crystal; space group; case; functional; bulk modulus K [GPa]
Ti2AsTe2; R-3m; -; r2SCAN+rVV10; 44
wurtz-stannite Cu2ZnSiS4; -; -; r2SCAN+rVV10; 90
Ba2BiSb2; Immm; -; r2SCAN+rVV10; 40
Li7In2; P-3m1; -; DFT (r2SCAN); 24
ScPd15Cu4; P4/mmm; -; DFT (r2SCAN); 174
Cu2PS4; I-4; -; DFT (r2SCAN); 52
VO(AsO4); P4/n; -; r2SCAN+U; 39
BaIrZn3; I4mm; -; DFT (r2SCAN); 49
Cs2KAuGe4; Pmmn; -; DFT (r2SCAN); 20
TiFe2Al5; I4/mmm; -; DFT (r2SCAN); 124
Mg3TiO2(BO3)2; P21/m; -; DFT (r2SCAN); 133
Zn2GeSiP4; I-4; -; DFT (r2SCAN); 89
Fe4Al3Si; I4/mmm; -; DFT (r2SCAN); 102
LaRuGe; P4/nmm; -; DFT (r2SCAN); 73
NiAs-type VP; -; no spin; r2SCAN+rVV10; 181
YBiS3; P21/m; -; r2SCAN+rVV10; 38